First-principles data

Crystal; Case; Method; Remark; Core-level In 3d binding-energy shift (relative to its element's mean in the defect-free film) [eV]
a-InGaZnO4 cooled at a rate of 270 × 10¹² K/s; "In atom (neighbours O at 2.08, 2.09, 2.14, 2.17 and 2.24 Å; nearest metal Ga at 3.04 Å), defect-free, quenched sample 8"; LAK ΔSCF on r²SCAN geometries; "not checked against measurements; a learned potential made the glass"; 0.55